Calculated properties

PBEsol on r2SCAN+rVV10 geometries gives rock-salt MgO with 1 Sc for Mg and 1 Li for Mg in 16 formula units (lowest arrangement found, stress-free, space group I4/mmm, pseudocubic axes a ≤ b ≤ c) (remark: not checked against measurements) a mean Born effective charge of Mg along a of 1.98 e, a mean Born effective charge of Mg along b of 1.98 e, a mean Born effective charge of Mg along c of 1.97 e, a mean Born effective charge of Li along a of 1.08 e, a mean Born effective charge of Li along b of 1.08 e and a mean Born effective charge of Li along c of 1.22 e.
HSE06-D3(BJ)//r2SCAN+rVV10 gives the reaction ZrI2* + 2 F* → ZrF2I2(g) at the added Zr atom (originally bonded to 6 F) on β-ZrF4(100) with one added ZrF4 unit (1.54 nm² cell) (remark: not checked against measurements) a desorption energy of the etch product of 1.74 eV.
RPBE on r2SCAN geometries predicts that Be substituted at the W position in non-crystalline W39Si23N38 (arithmetic mean over sites) (remark: not checked against measurements; a learned potential made the glass; some hops differ from the host atom's; only 2 sites gave a value; sites were chosen for an easy hop of the host's atom) has a binding energy to a neighbouring W vacancy (positive if they attract) of 0.00 eV and an activation energy of the vacancy hop relative to W's own (barrier difference less binding) of -1.16 eV.
r2SCAN + harmonic transition-state theory predicts that an ordinary near-interface O atom in the Si4O5N2/Si(001) system (0.2 Å into the Si from interface 1, total charge +1, reaction: H in a bond of the channel → H on the interface's O) (remark: one path at one site in one model; an end point may not be fully relaxed; more than one step, with one saddle converged; the reactants have a lower arrangement; only H's modes are counted; no tunnelling; not checked against measurements) has a kinetic isotope effect on the forward rate, hydrogen over deuterium (at 125 °C) of 2.8 and a kinetic isotope effect on the forward rate, hydrogen over deuterium (at 400 °C) of 1.9.
r2SCAN+rVV10 predicts that the band of the rock of CH3 bonded to Al (the higher in wavenumber of 2 such; one mode per cell) at the reacting site after the step AlMe2(OiPr) → AlMe(OiPr)* + Me* on pristine Ru(0001) (computational cell 1.0 nm² in area) (remark: the product may have lower forms) has a share of the named motion in the band of 76 %.
PBEsol on r2SCAN geometries predicts that vacancy-assisted Cr migration in TiSi (No. 62) (substituting for Ti, with an Ti vacancy partner, cell setting b < c < a) (remark: the same calculation in r2SCAN missed its lab check) has an activation energy of diffusion at a fixed vacancy concentration of 2.94 eV.
optB88-vdW on rev-vdW-DF2 geometries predicts that an ordered monolayer of the alkyne C8H6 (R-C≡CH → RCC* + ½ H2, R = phenyl) on clean tantalum (110) surface (5.21 molecules/nm², 2 per cell) (remark: not checked against measurements; noisy by about 0.05 eV) has a work function of the uncoated surface of 4.99 eV.
CCSD(T)//ωB97X-D3(BJ) predicts that the gas-phase dissociation LaCl2(OtBu) → LaCl2 + OtBu (remark: not checked against measurements) has a bond dissociation energy at 0 K of 5.23 eV.
r²SCAN predicts that an O atom (bonded to 3 In and 1 Zn; to 2 In and 1 Zn without the defect; 2.60 Å from the defect) at an O vacancy holding one H (charge +1; as H on metal; the missing O was bonded to 3 In and 1 Zn; nearest metals Zn at 2.0 Å, In at 2.1 Å, In at 2.2 Å, In at 2.8 Å and In at 3.5 Å) in amorphous In-Zn-O with In:Zn = 2:1 (remark: not checked against measurements; a learned potential made the glass; without the cell's charged background, about 0.2 eV higher per unit of positive charge; with the core hole its sign may differ) has an initial-state O 1s binding-energy shift (relative to its element's mean in the defect-free film) of 0.08 eV and an initial-state O 1s binding-energy shift (relative to the same atom without the defect) of 0.24 eV.
transition-state theory on CCSD(T)//PBE0-D3(BJ) predicts that the gas-phase reaction ZnMe(OEt) → ZnHMe + MeCHO (remark: not checked against measurements) has a log10 of the high-pressure rate constant in s⁻¹ (200 °C) of -2.7, a log10 of the high-pressure rate constant in s⁻¹ (300 °C) of 0.2 and a log10 of the high-pressure rate constant in s⁻¹ (400 °C) of 2.2.
transition-state theory on PBEsol predicts that a single Al adatom at an A step (with a square microfacet) of Pd(111) (remark: the same calculation in r2SCAN+rVV10 missed its lab check on barriers; the adatom is metastable, as it's lower once it enters or rearranges the surface) has a rate per path of hopping along the step's foot (25 °C) of 380 s⁻¹, a rate per path of hopping along the step's foot (100 °C) of 43000 s⁻¹, a rate per path of hopping along the step's foot (250 °C) of 9.6e+06 s⁻¹ and a rate per path of hopping along the step's foot (400 °C) of 1.9e+08 s⁻¹.
harmonic transition-state theory on rev-vdW-DF2 predicts that the reaction SiH4* → SiH3* + H* on Ni/Si-terminated NiSi(111) precovered with 1.9 (Cp) per nm² (1.54 nm² cell) (remark: this method missed its lab check on clean surfaces' barriers; the surface itself rearranges; any barrier to entering the layer is left out) has a log10 of the reaction probability per collision from the gas (300 °C, if the layer doesn't block it) of -1.1.
ωB97M-V/SMD//B3LYP-D4 gives HF2⁻-induced splitting of Si(GeH3)(OH)2-GeH3 (SiGe model cluster) at its Si–Ge bond under aqueous conditions (with 4 extra explicit water molecules and 1 M etchant, via an associative route) (remark: this method missed its lab check) a Gibbs energy of the product complex relative to the separated reactants (25 °C) of -85.3 kJ/mol.
r2SCAN-D4/SMD//B3LYP-D4 predicts that the aqueous cleavage of the Si-Ge bond of Si(GeH3)2(OH)-GeH3 (a cluster model of SiGe) by HF2⁻ with NH4⁺ (3 further explicit waters, etchant at 1 mol/L, its parts already together, associative path) (remark: this method missed its lab check; no saddle was found, so a constrained structure stands in for it) has a Gibbs energy of the second transition state relative to the separated reactants (Si-Ge breaks, 25 °C) of 63.3 kJ/mol.
HISS predicts that interstitial Cu in alpha-Al2O3 (R-3c) (net spin 1 μB at charge 0 and 0 μB at charge -1, in a metastable form at charge 0) (remark: one charge is never the lowest (negative U); one vibration describes it poorly; such barriers missed their lab check, and real ones can be far lower) has a classical capture barrier from the configuration-coordinate curves (electron capture at charge 0) of 0.01 eV and a Marcus capture barrier (electron capture at charge 0) of 0.01 eV.
detailed balance with unit sticking on optB88-vdW//rev-vdW-DF2 predicts that ZrCp2Cl2 adsorbed on Al-terminated D023-ZrAl3(110) (remark: the same calculation in rev-vdW-DF2 missed its lab check on binding energies) has a log10 of the desorption rate constant in s⁻¹ (200 °C) of 6.3, a log10 of the desorption rate constant in s⁻¹ (300 °C) of 8.2 and a log10 of the desorption rate constant in s⁻¹ (400 °C) of 9.5.